Computed values

When the (110) surface of MoPtPdNi (space group P4mm) (7.7 Å film) is calculated with r2SCAN meta-GGA, the density of states within about 0.2 eV of the Fermi energy is 1.107 states/eV per atom.